Computed values

r²SCAN run on tetragonal Y2Mn3RuSi4 in P-4m2, tetragonal finished: nearest neighbours (Mn–Si) = 2.40 Å, nearest neighbours (Ru–Si) = 2.40 Å, nearest neighbours (Si–Si) = 2.42 Å, nearest neighbours (Y–Si) = 3.07 Å
r²SCAN+rVV10 run on monoclinic Sr2In2Bi2Sb in C2/m, monoclinic finished: nearest neighbours (In–Sb) = 2.84 Å, nearest neighbours (In–Bi) = 3.17 Å, nearest neighbours (Sr–Sb) = 3.22 Å
r²SCAN run on tetragonal Ba4Sr3In in P4/mmm, tetragonal finished: nearest neighbours (Ba–In) = 3.65 Å, nearest neighbours (Ba–Ba) = 4.19 Å, nearest neighbours (Sr–Sr) = 4.22 Å
r²SCAN+rVV10 run on orthorhombic Na2AgBi in Cmcm, orthorhombic finished: nearest neighbours (Ag–Bi) = 2.79 Å, nearest neighbours (Na–Bi) = 3.20 Å
r²SCAN+rVV10 run on trigonal BaPa2S6 in P-31m, trigonal finished: nearest neighbours (Pa–S) = 2.64 Å, nearest neighbours (Ba–S) = 3.17 Å
r²SCAN run on orthorhombic PdPtAl in Pnma, orthorhombic finished: nearest neighbours (Pt–Al) = 2.54 Å, nearest neighbours (Pd–Al) = 2.57 Å
r²SCAN run on tetragonal Nb4WGe3 in I4/mcm, tetragonal finished: nearest neighbours (Ge–Ge) = 2.56 Å, nearest neighbours (W–W) = 2.56 Å, nearest neighbours (W–Ge) = 2.67 Å, nearest neighbours (Nb–Ge) = 2.68 Å
r²SCAN run on tetragonal Ca6PdAg in I4/mmm, tetragonal finished: nearest neighbours (Ca–Ag) = 3.13 Å, nearest neighbours (Ca–Pd) = 3.13 Å, nearest neighbours (Ca–Ca) = 3.49 Å
r²SCAN run on monoclinic CeAu2Ge2 in C2/m, monoclinic finished: nearest neighbours (Ge–Ge) = 2.45 Å, nearest neighbours (Au–Ge) = 2.61 Å, nearest neighbours (Ce–Ge) = 3.30 Å
r²SCAN+rVV10 run on triclinic C13H10O3S4 in P-1, triclinic finished: nearest neighbours (C–H) = 1.08 Å, nearest neighbours (C–O) = 1.21 Å, nearest neighbours (C–C) = 1.34 Å, nearest neighbours (C–S) = 1.70 Å
r²SCAN+rVV10 run on monoclinic La4IrPtSe2 in P2/m, monoclinic finished: nearest neighbours (La–Ir) = 2.89 Å, nearest neighbours (La–Pt) = 2.96 Å, nearest neighbours (La–Se) = 3.11 Å
r²SCAN run on rhombohedral LiFe6Ge4 in R-3m, rhombohedral finished: nearest neighbours (Fe–Fe) = 2.47 Å, nearest neighbours (Fe–Ge) = 2.50 Å, nearest neighbours (Li–Ge) = 2.50 Å